Calculated properties

HSE06 hybrid DFT predicts that K₂SiS₄ [P1̄] has a calculated band gap of 3.60 eV.
G0W0 with spin-orbit coupling gives PbTi₂SnW₂O₁₂ [Pc] a calculated band gap of 3.11 eV.
r²SCAN+rVV10 predicts that PN₂H [P2₁2₁2₁] has a calculated band gap of 5.31 eV.
HSE06 hybrid DFT gives stannite Cu₂CdSiTe₄ a calculated band gap of 1.28 eV.
HSE06 hybrid DFT gives BeV₄Se₈ [F4̄3m] a calculated band gap of 0.97 eV.
DD-r²SCANH with spin-orbit coupling predicts that TaNbO2I4 [P1] has a calculated band gap of 1.92 eV.
HSE06 hybrid DFT predicts that Al₂(CN₂)₃ [R3̄c] has a calculated band gap of 4.21 eV.
r²SCAN+rVV10 predicts that Rb₈In₂₇Sb₁₉ [C2] has a calculated band gap of 0.00 eV.
r²SCAN+rVV10 gives K2PrSbS4 [P2/c] (remark: 4f levels left out) a calculated band gap of 1.42 eV.
r²SCAN+rVV10 gives LiTaI₆ [R3̄] a calculated band gap of 0.93 eV.
r²SCAN+U predicts that BiMnGaO₅ [P1̄] has a calculated band gap of 1.36 eV.
HSE06 hybrid DFT predicts that ordered Sn₀.₅Si₀.₅Te [Cm] has a calculated band gap of 0.44 eV.
HSE06 hybrid DFT predicts that Li8Cu8B9C30N9I16 [P2] has a calculated band gap of 0.92 eV.
HSE06 hybrid DFT gives Y₃Ga₃Cr₂O₁₂ [Ia3̄d] a calculated band gap of 4.82 eV.
r2SCAN meta-GGA predicts that Ag2In2Te3Se [C2] has a calculated band gap of 0.49 eV.
PBE0 predicts that ThHf2O6 [C2/m] has a calculated band gap of 7.40 eV.
HSE06 hybrid DFT gives ZrCoSb [P6₃mc] a calculated band gap of 0.00 eV.
HSE06 hybrid DFT gives La4Ga6O15 [Ima2] a calculated band gap of 4.73 eV.
HSE06 hybrid DFT gives Mg₄B₆O₁₂S [I4̄3m] a calculated band gap of 7.29 eV.
HSE06 hybrid DFT predicts that γ-InSe has a calculated band gap of 1.15 eV. In the lab, InSe (R3m) shows a band gap of 1.25 eV (γ, single crystal, 298 K, PL peak energy, exfoliated multilayer flake about 20 nm thick, photoluminescence).
G0W0 with spin-orbit coupling gives HfSnS3 [P21/c] a calculated band gap of 2.08 eV.
HSE06 hybrid DFT gives Hg3CdBr8 [R-3m] a calculated band gap of 2.83 eV.
r²SCANh predicts that ordered Mg₀.₅Zn₀.₅In₂GeN₄ [P1] has a calculated band gap of 1.73 eV.
HSE06 hybrid DFT gives K3LiSi4 [Pnma] a calculated band gap of 2.15 eV.